DFT results

Cs2ThBr6 (Fm-3m) by r²SCAN+rVV10 -> ρ 4.72 g/cc, energy above the convex hull of competing phases -72 meV atom⁻¹, cohesive energy 3.93 eV per atom
BaAg2S2 (P-3m1) by HSEsol -> calculated band gap 1.90 eV
Cs3AuSe2 (R-3c) by PBE -> formation enthalpy -1.00 eV per atom
LaIrH6 (Pa-3) by r2SCAN -> formation enthalpy -0.61 eV per atom
CsRbTeF6 (P3) by r²SCAN0 -> total magnetic moment per atom 0.00 μB/atom
Na2LiPt3 (R-3m) by PBE -> formation enthalpy -0.41 eV per atom
CoPdP (P-62m) by PBE -> total magnetic moment per atom 0.00 μB/atom
rock-salt SrS (Fm-3m) by PBE -> total magnetic moment per atom 0.00 μB/atom
Sc2Zr2NbGa3 (I4/m) by PBE -> ρ 6.15 g/cc, cohesive energy 4.94 eV per atom, density of states at the Fermi energy 1.06 per eV per atom
SrGeOSe2 (P2_12_12_1) by r2SCAN -> formation enthalpy -1.64 eV per atom
Re4P (P6_3/mmc) by PBE -> ρ 17.86 g/cc, energy above the convex hull of competing phases 98 meV atom⁻¹, cohesive energy 7.05 eV per atom, density of states at the Fermi energy 0.73 per eV per atom
RbAgScF6 (I-4m2) by r²SCAN+rVV10 -> mean atomic volume 16.8 Å^3/atom
Y7Ir5Te8 (Amm2) by r²SCAN+rVV10 -> ρ 8.17 g/cc, energy above the convex hull of competing phases 177 meV atom⁻¹, cohesive energy 5.58 eV per atom
ScUF8 (P-4) by r²SCAN+U -> formation enthalpy -3.87 eV per atom
CrMo2O8 (C2/m) by r²SCAN+U -> formation enthalpy -1.87 eV per atom
Cs4SrMnS4 (I222) by PBE -> formation enthalpy -1.18 eV per atom
Tl3SbS3 (R3m) by HSE06 -> calculated Eg^dir 1.93 eV
Cs2NaLuCl6 double perovskite (Fm-3m) by PBE -> mean atomic volume 31.7 Å^3/atom
LiF·2H2O (P4_2/m) by r²SCAN+rVV10 -> mean atomic volume 8.9 Å^3/atom
IrB (P6_3/mmc), spin polarisation off by r2SCAN -> ρ 15.55 g/cc, cohesive energy 6.77 eV per atom, density of states at the Fermi energy 0.323 per eV per atom
FeCr4VS8 (P2/m) by HSE06 -> mean atomic volume 17.1 Å^3/atom
FeVWO7 (P-1) by r²SCAN+U -> calculated band gap 2.85 eV
BaGaPbH (P3m1) by HSE06 -> formation enthalpy -0.51 eV per atom
SiF4 (I-43m) by diffusion Monte Carlo on cohesion (with LDA's fixed nodes, against r²SCAN+rVV10) -> change in cohesive energy on going from DFT to diffusion QMC 0.06 eV per atom